[PBEsol] ordered Mg0.8Zn0.2S0.2Se0.8 (#1): median ħω of optical transitions = 5.844 eV
[r2SCAN+rVV10] Hf2Pt3Se5Te5 (P1), neutral Li interstitial, 30-atom cell: DOS within ~0.4 eV of EF = 0.333 states/eV per atom